Computed values

Ti2CN in No. 123, under 4 GPa pressure; PBE; N(E) within ~0.2 eV of E_F 0.304 states/eV per atom; Fermi velocity averaged over the Fermi surface 6.150 10⁵ m/s